Computed values

monoclinic ZrTe5 (zirconium pentatelluride) [#8], CB electrons; HSE06 + spin-orbit coupling; Seebeck coefficient (1e+18 cm⁻³ doping, 600 K) -106 μV/K; Seebeck coefficient (1e+19 cm⁻³ doping, 600 K) -334 μV/K; Seebeck coefficient (1e+20 cm⁻³ doping, 600 K) -192 μV/K; Seebeck coefficient (1e+21 cm⁻³ doping, 600 K) -74 μV/K
monoclinic CuCdAlTe3 [#8], hole transport; HSE06 + spin-orbit coupling; Seebeck coefficient (1e+18 cm⁻³ doping, 600 K) 527 μV/K; Seebeck coefficient (1e+19 cm⁻³ doping, 600 K) 334 μV/K; Seebeck coefficient (1e+20 cm⁻³ doping, 600 K) 171 μV/K; Seebeck coefficient (1e+21 cm⁻³ doping, 600 K) 57 μV/K
cubic ordered In0.875Al0.125As [#216], hole transport; r2SCAN + spin-orbit coupling (remark: The undoped crystal's own electrons and holes change the coefficient by 10 μV/K or more up to 10¹⁸ per cm³ at 600 K and up to 10¹⁹ at 900 K, and the second set's often at heavier doping and lower temperature too. Those values, of which some even have their sign reversed, hang on the gap, and on giving electrons and holes the same relaxation time. r2SCAN usually makes a gap too narrow. HSE06 gives these bands a gap of 0.63 eV); Seebeck coefficient (1e+18 cm⁻³ doping, 600 K) 220 μV/K; Seebeck coefficient (1e+19 cm⁻³ doping, 600 K) 373 μV/K; Seebeck coefficient (1e+20 cm⁻³ doping, 600 K) 198 μV/K; Seebeck coefficient (1e+21 cm⁻³ doping, 600 K) 79 μV/K
fluorite-type barium fluoride, hole transport; r2SCAN + spin-orbit coupling (remark: The holes are so heavy that they may hop rather than move in bands, which the calculation assumes); Seebeck coefficient (1e+18 cm⁻³ doping, 600 K) 928 μV/K; Seebeck coefficient (1e+19 cm⁻³ doping, 600 K) 730 μV/K; Seebeck coefficient (1e+20 cm⁻³ doping, 600 K) 532 μV/K; Seebeck coefficient (1e+21 cm⁻³ doping, 600 K) 333 μV/K
cubic ordered Cd0.25Zn0.75Te [#215], hole transport; HSE06 + spin-orbit coupling; Seebeck coefficient (1e+18 cm⁻³ doping, 600 K) 555 μV/K; Seebeck coefficient (1e+19 cm⁻³ doping, 600 K) 358 μV/K; Seebeck coefficient (1e+20 cm⁻³ doping, 600 K) 175 μV/K; Seebeck coefficient (1e+21 cm⁻³ doping, 600 K) 58 μV/K
orthorhombic TaO2F (tantalum dioxyfluoride) [#74], hole transport; r2SCAN + spin-orbit coupling; Seebeck coefficient (1e+18 cm⁻³ doping, 600 K) 765 μV/K; Seebeck coefficient (1e+19 cm⁻³ doping, 600 K) 566 μV/K; Seebeck coefficient (1e+20 cm⁻³ doping, 600 K) 368 μV/K; Seebeck coefficient (1e+21 cm⁻³ doping, 600 K) 174 μV/K
monoclinic BaScF5 [#15], CB electrons; HSE06 + spin-orbit coupling (remark: The electrons are so heavy that they may hop rather than move in bands, which the calculation assumes); Seebeck coefficient (1e+18 cm⁻³ doping, 600 K) -832 μV/K; Seebeck coefficient (1e+19 cm⁻³ doping, 600 K) -634 μV/K; Seebeck coefficient (1e+20 cm⁻³ doping, 600 K) -436 μV/K; Seebeck coefficient (1e+21 cm⁻³ doping, 600 K) -236 μV/K
rhombohedral RbHoSe2 [#166], hole transport; r2SCAN + spin-orbit coupling; Seebeck coefficient (1e+18 cm⁻³ doping, 600 K) 555 μV/K; Seebeck coefficient (1e+19 cm⁻³ doping, 600 K) 359 μV/K; Seebeck coefficient (1e+20 cm⁻³ doping, 600 K) 180 μV/K; Seebeck coefficient (1e+21 cm⁻³ doping, 600 K) 68 μV/K